First-principles data

With HSE06 hybrid DFT, we obtain for a Si dangling bond back-bonded to three O atoms near the Si(001)/SiO<sub>2</sub> interface, model 3 (3.6 Å into the amorphous SiO2 from interface 2, total charge 0, reaction: Si-H + HF → Si-F + H2) (remark: one path at one site in one model; not checked against measurements) an E<sub>rel</sub> of the initial state (ref. charge-neutral passivated site alone and free HF) of -0.32 eV, a final-state energy minus the summed energies of the separate neutral passivated site and gas-phase HF molecule of -1.16 eV and a reaction energy from isolated reactants to isolated products of -1.29 eV.

Calculations on a Si dangling bond (backed by three Si, a centre of the Pb family) near the interface of Si<sub>4</sub>O<sub>5</sub>N<sub>2</sub>/Si(001) (0.9 Å into the Si from interface 1, total charge 0, reaction: Si-H + HF → Si-F + H2) with r²SCAN+rVV10 (remark: one path at one site in one model; the reactants have a lower arrangement; not checked against measurements) yield an E<sub>rel</sub> of the initial state (ref. charge-neutral passivated site alone and free HF) of 0.34 eV.